DFT results

With r²SCAN, we obtain for SrCuScS3 [P21/m] an E(VB) − E(VB−1) of 0.26 eV.
Calculations on LiCa7Ge3H3 [Pnma] with r²SCAN yield an E(VB) − E(VB−1) of 0.00 eV.
Calculations on BaS3 [P-421m] with r2SCAN+rVV10 yield an E(VB) − E(VB−1) of 0.00 eV.
Calculations on orthorhombic NaClO4 with r²SCAN yield an E(VB) − E(VB−1) of 0.00 eV.
With r2SCAN+rVV10, we obtain for TlNbOCl4 [Pbca] an E(VB) − E(VB−1) of 0.00 eV.
Calculations on spinel MgIn2Se4 with r2SCAN+rVV10 yield an E(VB) − E(VB−1) of 0.00 eV.
With r²SCAN, we obtain for Ba4Mg(CN2)4F2 [P21/c] an E(VB) − E(VB−1) of 0.03 eV.
With r2SCAN+rVV10, we obtain for CsNaPb2Cl6 [R3] an E(VB) − E(VB−1) of 1.35 eV.
Calculations on ScGaS3 [Pnma] with r²SCAN yield an E(VB) − E(VB−1) of 0.00 eV.
With r2SCAN+rVV10, we obtain for ZnScInSe3 [Cmcm] an E(VB) − E(VB−1) of 0.56 eV.
With r2SCAN+rVV10, we obtain for C9H13FN6O3 [P-1] an E(VB) − E(VB−1) of 0.16 eV.
Calculations on Ca5SnTe6 [C2/m] with r2SCAN+rVV10 yield an E(VB) − E(VB−1) of 0.32 eV.
Calculations on C12H8N4O [Fdd2] with r2SCAN+rVV10 yield an E(VB) − E(VB−1) of 0.00 eV.
Calculations on K4U5O15(TeO3)2 [P-1] with r²SCAN yield an E(VB) − E(VB−1) of 0.22 eV.
With r2SCAN+rVV10, we obtain for LiTl2TbCl6 [P21/c] an E(VB) − E(VB−1) of 0.00 eV.
With r2SCAN+rVV10, we obtain for Rb3Tl3SrBr8 [R-3m] an E(VB) − E(VB−1) of 0.00 eV.
Calculations on Li5TaO5 [C2/c] with r²SCAN yield an E(VB) − E(VB−1) of 0.00 eV.
With r2SCAN+rVV10, we obtain for C10H16O5 [P-1] an E(VB) − E(VB−1) of 0.08 eV.
Calculations on La4Au3O4Cl [Amm2] with r²SCAN yield an E(VB) − E(VB−1) of 0.98 eV.
Calculations on K4Cd2SnGe [Amm2] with r²SCAN yield an E(VB) − E(VB−1) of 0.58 eV.
Calculations on CsZnInCl4 [P21/m] with r2SCAN+rVV10 yield an E(VB) − E(VB−1) of 0.00 eV.
With r2SCAN+rVV10, we obtain for C13H14BrNO3 [C2] an E(VB) − E(VB−1) of 0.00 eV.
Calculations on YNbON2 [Pmc21] with r²SCAN yield an E(VB) − E(VB−1) of 0.00 eV.
Calculations on C16H14N4 [P-1] with r2SCAN+rVV10 yield an E(VB) − E(VB−1) of 0.01 eV.
Calculations on La4Al6O15 [C2/c] with r²SCAN yield an E(VB) − E(VB−1) of 0.00 eV.
Calculations on Li2ZnSnF6 [R3] with r²SCAN yield an E(VB) − E(VB−1) of 2.24 eV.
Calculations on TlIn4Br5 [Immm] with r2SCAN+rVV10 yield an E(VB) − E(VB−1) of 0.26 eV.
With r²SCAN, we obtain for skutterudite Ge3Ir2S3 an E(VB) − E(VB−1) of 0.86 eV.
With r²SCAN, we obtain for SrGaAlS4 [P4/nbm] an E(VB) − E(VB−1) of 0.00 eV.
With r2SCAN+rVV10, we obtain for SrCdAsI [R-3m] an E(VB) − E(VB−1) of 0.00 eV.
Calculations on RbNaMgP2O7 [Pna21] with r²SCAN yield an E(VB) − E(VB−1) of 0.00 eV.
With r2SCAN+rVV10, we obtain for Pb2P2Se6 [P21/c] an E(VB) − E(VB−1) of 0.00 eV.